Computed values

the reaction CHCOH* → CCOH* + H* on Cu(111) by harmonic transition-state theory on rev-vdW-DF2 (remark: this method missed its lab check on barriers) => log10 of the forward rate constant in s⁻¹ (200 °C) -3.9, log10 of the forward rate constant in s⁻¹ (300 °C) -0.8, log10 of the forward rate constant in s⁻¹ (400 °C) 1.3, log10 of the backward rate constant in s⁻¹ (300 °C, per site at unit coverages) 5.1, log10 of the reaction probability per collision from the gas (300 °C) -2.0
cyclo[CCCHCHCHCH]_ads → cyclo[CCCCHCHCH]_ads + H_ads at the rhodium (211) surface by harmonic transition-state theory on rev-vdW-DF2 (remark: this method missed its lab check on barriers) => log10 of the forward rate constant in s⁻¹ (200 °C) 4.9, log10 of the forward rate constant in s⁻¹ (300 °C) 6.3, log10 of the forward rate constant in s⁻¹ (400 °C) 7.4, log10 of the backward rate constant in s⁻¹ (300 °C, per site at unit coverages) 7.1
the reaction Ru(OH)* + H* → Ru* + H2O* on Ru(0001) by harmonic transition-state theory on r2SCAN+rVV10//rev-vdW-DF2 (remark: the same calculation in rev-vdW-DF2 missed its lab check on barriers; the saddle is only one stage's, and another may be higher; DFT didn't follow the whole path) => log10 of the forward rate constant in s⁻¹ (200 °C, per site at unit coverages) -5.1, log10 of the forward rate constant in s⁻¹ (300 °C, per site at unit coverages) -1.9, log10 of the forward rate constant in s⁻¹ (400 °C, per site at unit coverages) 0.4, log10 of the backward rate constant in s⁻¹ (300 °C, per site at unit coverages) 7.0
reaction star-C4* → CCC* + C* on Al-terminated θ-CuAl2(001), star-C4: three bare carbon atoms around a fourth by harmonic transition-state theory on r2SCAN+rVV10//rev-vdW-DF2 (remark: the same calculation in rev-vdW-DF2 missed its lab check on barriers; the surface itself rearranges) => log10 of the forward rate constant in s⁻¹ (200 °C) 6.1, log10 of the forward rate constant in s⁻¹ (300 °C) 7.4, log10 of the forward rate constant in s⁻¹ (400 °C) 8.3, log10 of the backward rate constant in s⁻¹ (300 °C, per site at unit coverages) -1.7
reaction TiI* + H* → Ti* + HI* on Si-terminated TiSi(210) (axes b < c < a) by harmonic transition-state theory on RPBE//rev-vdW-DF2 (remark: probably too high; no saddle, and the path may rise further) => log10 of the forward rate constant in s⁻¹ (200 °C, per site at unit coverages) -9.1, log10 of the forward rate constant in s⁻¹ (300 °C, per site at unit coverages) -4.9, log10 of the forward rate constant in s⁻¹ (400 °C, per site at unit coverages) -2.0, log10 of the backward rate constant in s⁻¹ (300 °C, per site at unit coverages) 12.9
elementary step *CH3NH2 → *CH3NH + *H on the Si/Ti-terminated (131) facet of TiSi2 (C54 structure, a < b < c) by harmonic transition-state theory on r2SCAN+rVV10//rev-vdW-DF2 (remark: the same calculation in rev-vdW-DF2 missed its lab check on barriers) => log10 of the forward rate constant in s⁻¹ (200 °C) 3.5, log10 of the forward rate constant in s⁻¹ (300 °C) 5.1, log10 of the forward rate constant in s⁻¹ (400 °C) 6.3, log10 of the backward rate constant in s⁻¹ (300 °C, per site at unit coverages) 6.2, log10 of the reaction probability per collision from the gas (300 °C) 0.0
surface reaction CHCF_ads → CCF_ads + H_ads on single-crystal Ir(111) by harmonic transition-state theory on rev-vdW-DF2 (remark: this method missed its lab check on barriers) => log10 of the forward rate constant in s⁻¹ (200 °C) -1.0, log10 of the forward rate constant in s⁻¹ (300 °C) 1.5, log10 of the forward rate constant in s⁻¹ (400 °C) 3.3, log10 of the backward rate constant in s⁻¹ (300 °C, per site at unit coverages) 6.8, log10 of the reaction probability per collision from the gas (300 °C) 0.0
Langmuir–Hinshelwood step MoCl5* + AlH3* → AlH3Cl* + MoCl4* on Mo(110) by harmonic transition-state theory on RPBE//rev-vdW-DF2 (remark: only an estimate, as no saddle converged) => log10 of the forward rate constant in s⁻¹ (200 °C, per site at unit coverages) 6.6, log10 of the forward rate constant in s⁻¹ (300 °C, per site at unit coverages) 7.7, log10 of the forward rate constant in s⁻¹ (400 °C, per site at unit coverages) 8.4
reaction Ti(cyclo[CCHCHCHCH])(N(CH3)2)3* → Ti(N(CH3)2)3* + cyclo[CCHCHCHCH]* on Al-terminated γ-TiAl(110) by harmonic transition-state theory on r2SCAN+rVV10//rev-vdW-DF2 (remark: the same calculation in rev-vdW-DF2 missed its lab check on barriers; the energy of spin polarization is rev-vdW-DF2's; a lower path, on which other bonds change too, may exist; the barrier may be too low, as DFT didn't follow the whole path; the slab's lower magnetic state isn't used) => log10 of the forward rate constant in s⁻¹ (200 °C) 5.8, log10 of the forward rate constant in s⁻¹ (300 °C) 6.9, log10 of the forward rate constant in s⁻¹ (400 °C) 7.7, log10 of the backward rate constant in s⁻¹ (300 °C, per site at unit coverages) 1.2
W(C2H5)F3(ads) → WF3(ads) + C2H5(ads) on W(110) by harmonic transition-state theory on r2SCAN+rVV10//rev-vdW-DF2 (remark: the same calculation in rev-vdW-DF2 missed its lab check on barriers) => log10 of the forward rate constant in s⁻¹ (200 °C) 7.2, log10 of the forward rate constant in s⁻¹ (300 °C) 8.2, log10 of the forward rate constant in s⁻¹ (400 °C) 9.0, log10 of the backward rate constant in s⁻¹ (300 °C, per site at unit coverages) 3.0
reaction NiCl* + H* → Ni* + HCl* on Ni-terminated δ-Ni2Si(100) (axes b < a < c) by harmonic transition-state theory on r2SCAN+rVV10//rev-vdW-DF2 (remark: the same calculation in rev-vdW-DF2 missed its lab check on barriers; the saddle is mainly another motion than the bond's breaking) => log10 of the forward rate constant in s⁻¹ (200 °C, per site at unit coverages) -1.8, log10 of the forward rate constant in s⁻¹ (300 °C, per site at unit coverages) 0.9, log10 of the forward rate constant in s⁻¹ (400 °C, per site at unit coverages) 2.9, log10 of the backward rate constant in s⁻¹ (300 °C, per site at unit coverages) 12.2
reaction of adsorbed PtCl2 with adsorbed H to give adsorbed PtCl and HCl on silicon-terminated PtSi(011) (lattice constants b < a < c) by harmonic transition-state theory on r2SCAN+rVV10//rev-vdW-DF2 (remark: the same calculation in rev-vdW-DF2 missed its lab check on barriers; the saddle is only one stage's, and another may be higher; DFT didn't follow the whole path) => log10 of the forward rate constant in s⁻¹ (200 °C, per site at unit coverages) -5.0, log10 of the forward rate constant in s⁻¹ (300 °C, per site at unit coverages) -1.7, log10 of the forward rate constant in s⁻¹ (400 °C, per site at unit coverages) 0.6, log10 of the backward rate constant in s⁻¹ (300 °C, per site at unit coverages) 11.2
bond-breaking step that turns adsorbed Al(C2H5)2F into adsorbed Al(C2H5)2 plus fluorine adatom on Al/Rh-terminated RhAl(110) by harmonic transition-state theory on RPBE//rev-vdW-DF2 => log10 of the forward rate constant in s⁻¹ (200 °C) 7.3, log10 of the forward rate constant in s⁻¹ (300 °C) 8.6, log10 of the forward rate constant in s⁻¹ (400 °C) 9.6, log10 of the backward rate constant in s⁻¹ (300 °C, per site at unit coverages) 13.1, log10 of the reaction probability per collision from the gas (300 °C) -5.3
bond-breaking step that turns adsorbed CH3CH2CC into adsorbed CH3CHCC plus hydrogen adatom on Co/Si-terminated CoSi2(110) by harmonic transition-state theory on optB88-vdW//rev-vdW-DF2 (remark: the same calculation in rev-vdW-DF2 missed its lab check on barriers) => log10 of the forward rate constant in s⁻¹ (200 °C) 3.9, log10 of the forward rate constant in s⁻¹ (300 °C) 5.4, log10 of the forward rate constant in s⁻¹ (400 °C) 6.4, log10 of the backward rate constant in s⁻¹ (300 °C, per site at unit coverages) 7.7
the reaction SiIOH* → OH* + SiI* on Si-terminated hexagonal MoSi2(10-11) by harmonic transition-state theory on rev-vdW-DF2 (remark: this method missed its lab check on barriers) => log10 of the forward rate constant in s⁻¹ (200 °C) 10.7, log10 of the forward rate constant in s⁻¹ (300 °C) 11.1, log10 of the forward rate constant in s⁻¹ (400 °C) 11.3, log10 of the backward rate constant in s⁻¹ (300 °C, per site at unit coverages) 8.5
decomposition of adsorbed Mo(C6H6)(NH3) to adsorbed Mo(NH3) and C6H6 over the Mo/N-terminated (001) surface of β-Mo2N by harmonic transition-state theory on optB88-vdW//rev-vdW-DF2 (remark: the same calculation in rev-vdW-DF2 missed its lab check on barriers; close to its periodic image, so may depend on the cell's size) => log10 of the forward rate constant in s⁻¹ (200 °C) 5.9, log10 of the forward rate constant in s⁻¹ (300 °C) 7.3, log10 of the forward rate constant in s⁻¹ (400 °C) 8.2
bond-breaking step that turns adsorbed HfHCl into adsorbed HfH plus chlorine adatom on Hf/N-terminated HfN(100) by harmonic transition-state theory on RPBE//rev-vdW-DF2 (remark: the program warned about an electronic state) => log10 of the forward rate constant in s⁻¹ (200 °C) 1.0, log10 of the forward rate constant in s⁻¹ (300 °C) 3.1, log10 of the forward rate constant in s⁻¹ (400 °C) 4.5, log10 of the backward rate constant in s⁻¹ (300 °C, per site at unit coverages) 9.2
SiCl2CH3(ads) → CH3(ads) + SiCl2(ads) on Co(0001) by harmonic transition-state theory on rev-vdW-DF2 (remark: this method missed its lab check on barriers) => log10 of the forward rate constant in s⁻¹ (200 °C) 4.0, log10 of the forward rate constant in s⁻¹ (300 °C) 5.4, log10 of the forward rate constant in s⁻¹ (400 °C) 6.4, log10 of the backward rate constant in s⁻¹ (300 °C, per site at unit coverages) 6.7
bond-breaking step that turns adsorbed BBB into adsorbed B2 plus boron adatom on Ni/Si-terminated NiSi(111) by harmonic transition-state theory on RPBE//rev-vdW-DF2 (remark: the surface itself rearranges; the saddle has no imaginary mode on a rigid slab; the barrier may be too low, as DFT didn't follow the whole path) => log10 of the forward rate constant in s⁻¹ (200 °C) 4.9, log10 of the forward rate constant in s⁻¹ (300 °C) 6.4, log10 of the forward rate constant in s⁻¹ (400 °C) 7.3
SiCl2CH3* → SiClCH3* + Cl* on the Si-terminated TaSi2(10-12) surface by harmonic transition-state theory on rev-vdW-DF2 (remark: this method missed its lab check on barriers) => log10 of the forward rate constant in s⁻¹ (200 °C) 10.7, log10 of the forward rate constant in s⁻¹ (300 °C) 11.0, log10 of the forward rate constant in s⁻¹ (400 °C) 11.2, log10 of the backward rate constant in s⁻¹ (300 °C, per site at unit coverages) 8.5
the reaction RuCl(CO)3* → RuCl(CO)2* + CO* on Al-terminated RuAl(100) by harmonic transition-state theory on r2SCAN+rVV10//rev-vdW-DF2 (remark: the same calculation in rev-vdW-DF2 missed its lab check on barriers; the saddle has no imaginary mode on a rigid slab) => log10 of the forward rate constant in s⁻¹ (200 °C) 6.7, log10 of the forward rate constant in s⁻¹ (300 °C) 7.8, log10 of the forward rate constant in s⁻¹ (400 °C) 8.5, log10 of the backward rate constant in s⁻¹ (300 °C, per site at unit coverages) 7.7
SiF3I* dissociation to SiF2I* + F* on Si-terminated IrSi(011) (cell axes ordered b < a < c) by harmonic transition-state theory on r2SCAN+rVV10//rev-vdW-DF2 (remark: the same calculation in rev-vdW-DF2 missed its lab check on barriers; the path may rise further; only an estimate, as no saddle converged; further bonds break past the saddle) => log10 of the forward rate constant in s⁻¹ (200 °C) 7.9, log10 of the forward rate constant in s⁻¹ (300 °C) 8.7, log10 of the forward rate constant in s⁻¹ (400 °C) 9.2, log10 of the backward rate constant in s⁻¹ (300 °C, per site at unit coverages) -6.8, log10 of the reaction probability per collision from the gas (300 °C) -3.4
decomposition of adsorbed CH2C to adsorbed CH2 and adsorbed atomic carbon on N/Ti-terminated TiN(100) by harmonic transition-state theory on optB88-vdW//rev-vdW-DF2 (remark: the same calculation in rev-vdW-DF2 missed its lab check on barriers; the surface itself rearranges; only an estimate, as no saddle converged) => log10 of the forward rate constant in s⁻¹ (200 °C) -5.2, log10 of the forward rate constant in s⁻¹ (300 °C) -1.8, log10 of the forward rate constant in s⁻¹ (400 °C) 0.4, log10 of the backward rate constant in s⁻¹ (300 °C, per site at unit coverages) 13.1
the reaction cyclo[CH2CH2CH2CH2CH]* → cyclo[CH2CH2CH2CHCH]* + H* on Si-terminated NiSi2(111) by harmonic transition-state theory on r2SCAN+rVV10//rev-vdW-DF2 (remark: the same calculation in rev-vdW-DF2 missed its lab check on barriers) => log10 of the forward rate constant in s⁻¹ (200 °C) -2.6, log10 of the forward rate constant in s⁻¹ (300 °C) 0.2, log10 of the forward rate constant in s⁻¹ (400 °C) 2.1, log10 of the backward rate constant in s⁻¹ (300 °C, per site at unit coverages) 3.0
decomposition of adsorbed CCCCC to adsorbed CCCC and adsorbed atomic carbon on Si-terminated Mo3Si(110) by harmonic transition-state theory on rev-vdW-DF2 (remark: this method missed its lab check on barriers; the barrier may be far too high, as the path may not begin at the reactant's lowest pose) => log10 of the forward rate constant in s⁻¹ (200 °C) -1.2, log10 of the forward rate constant in s⁻¹ (300 °C) 1.3, log10 of the forward rate constant in s⁻¹ (400 °C) 3.0, log10 of the backward rate constant in s⁻¹ (300 °C, per site at unit coverages) 9.3
CH3C(C)CH(ads) → CH3CC(ads) + CH(ads) on Ni(111) by harmonic transition-state theory on r2SCAN+rVV10//rev-vdW-DF2 (remark: the same calculation in rev-vdW-DF2 missed its lab check on barriers) => log10 of the forward rate constant in s⁻¹ (200 °C) 3.4, log10 of the forward rate constant in s⁻¹ (300 °C) 5.1, log10 of the forward rate constant in s⁻¹ (400 °C) 6.3, log10 of the backward rate constant in s⁻¹ (300 °C, per site at unit coverages) 4.5
surface reaction TaNCl3(a) → TaNCl2(a) + Cl(a) on the N termination of ε-TaN(10-11) by harmonic transition-state theory on RPBE//rev-vdW-DF2 => log10 of the forward rate constant in s⁻¹ (200 °C) 12.2, log10 of the forward rate constant in s⁻¹ (300 °C) 12.2, log10 of the forward rate constant in s⁻¹ (400 °C) 12.2, log10 of the backward rate constant in s⁻¹ (300 °C, per site at unit coverages) 6.1
elementary step SiICH2CHCH2* → SiCH2CHCH2* + I* on the Si-terminated (011) surface of MnP-type RhSi (axes b < a < c) by harmonic transition-state theory on RPBE//rev-vdW-DF2 => log10 of the forward rate constant in s⁻¹ (200 °C) 10.5, log10 of the forward rate constant in s⁻¹ (300 °C) 10.9, log10 of the forward rate constant in s⁻¹ (400 °C) 11.2, log10 of the backward rate constant in s⁻¹ (300 °C, per site at unit coverages) 8.7